First-principles data

Within SevenNet-l3i5 (machine-learned potential), CaMgIn₂ (Fm3̄m, cubic) is found to have a bulk modulus of 38 GPa.
Within PET-MAD-S 1.6+D3(BJ) (machine-learned potential), K₃CuAg₂C₆ (C2/m, monoclinic) is found to have a bulk modulus of 34 GPa.
Within B3LYP, Ti₂Hf₅C₇ (R3m, rhombohedral) is found to have a bulk modulus of 159 GPa.
Within PBEsol, CSi9 (I-4) is found to have a bulk modulus of 109 GPa.
Ta2MoB4 (Immm) was studied in PBEsol, where its bulk modulus equals 311 GPa.
Within PET-OMat-S (machine-learned potential), Li₂MoOF₅ (Cm, monoclinic) is found to have a bulk modulus of 50 GPa.
Hf₂TaMo₃ (P4mm, tetragonal) was studied in PBEsol, where its bulk modulus equals 187 GPa.
Within SevenNet-l3i5 (machine-learned potential), Ta2Ti3C2N3 (P3m1) is found to have a bulk modulus of 262 GPa.
Within PBEsol, Sc₂InAlGa₂N₆ (Pm, monoclinic) is found to have a bulk modulus of 214 GPa.
TaZr₂TiN₄ (Pmm2, orthorhombic) was studied in PET-OMat-S (machine-learned potential), where its bulk modulus equals 267 GPa.
MnAg3S4 (I-42m) was studied in MACE-MPA-0 (machine-learned potential), where its bulk modulus equals 55 GPa.
Within WC, Pb₂AlTaO₆ (Fm3̄m, cubic) is found to have a bulk modulus of 185 GPa.
Within PBEsol, Sn₃C₅ (P4̄3m, cubic) is found to have a bulk modulus of 168 GPa.
HgIn₂PbBr₄ (C2/m, monoclinic) was studied in PET-OMat-S (machine-learned potential), where its bulk modulus equals 10 GPa.
Within PBEsol, La₂IrAg (P4/mmm, tetragonal) is found to have a bulk modulus of 85 GPa.
Within HSE06, HfPt₂Cu (I4/mmm, tetragonal) is found to have a bulk modulus of 210 GPa.
Within PBEsol, Cu₂TlGaSe₄ (I4̄, tetragonal) is found to have a bulk modulus of 63 GPa.
Within PBEsol+D3(BJ), AsSBr (P2₁/m, monoclinic) is found to have a bulk modulus of 29 GPa.
Within SevenNet-l3i5 (machine-learned potential), La2InFeO6 (R-3) (remark: not the ground state) is found to have a bulk modulus of 113 GPa.
CaV₂PdO₈ (P3̄, trigonal) was studied in PET-MAD-S 1.6 (machine-learned potential), where its bulk modulus equals 47 GPa.
Within PBEsol, In₇AlSb₈ (R3m, rhombohedral) is found to have a bulk modulus of 44 GPa.
Y₂ScGaN (P4/mmm, tetragonal) was studied in PET-MAD-S 1.6 (machine-learned potential), where its bulk modulus equals 84 GPa.
BaSbBiO₆ (P312, trigonal) was studied in PET-MAD-S 1.6+D3(BJ) (machine-learned potential), where its bulk modulus equals 88 GPa.
Pb₂CdI₆ (P3̄1m, trigonal) was studied in rev-vdW-DF2, where its bulk modulus equals 14 GPa.
Within BEEF-vdW, Ag₂HgSnS₂Se₂ (Fmm2, orthorhombic) is found to have a bulk modulus of 40 GPa.
Within PET-OMAD-S (machine-learned potential), LaY3Se4 (Pm-3m) is found to have a bulk modulus of 82 GPa.
La4SeO3 (Pm-3m) was studied in LDA, where its bulk modulus equals 117 GPa.
Within PBEsol, In₄GaAs₅ (I4̄, tetragonal) is found to have a bulk modulus of 58 GPa.
Within PET-OMAD-S (machine-learned potential), Zn2Hg4STe5 (P3m1) is found to have a bulk modulus of 45 GPa.
Within LDA, BaCuBi (P6̄m2, hexagonal) is found to have a bulk modulus of 49 GPa.
Within PBEsol, Sc₂B₃C (Imm2, orthorhombic) is found to have a bulk modulus of 220 GPa.
Within MACE-MPA-0 (machine-learned potential), K₂GaYO₄ (P2/m, monoclinic) is found to have a bulk modulus of 83 GPa.